Computed values

With HISS, we obtain for Pd on Hf's site in monoclinic HfO2 (space group P21/c) (net spin 0 μB at charge -2 and 1 μB at charge -3) (remark: the host also self-traps holes; such barriers missed their lab check, and real ones can be far lower) a classical capture barrier from the configuration-coordinate curves (hole capture at charge -3) of 2.43 eV and a Marcus capture barrier (hole capture at charge -3) of 2.07 eV.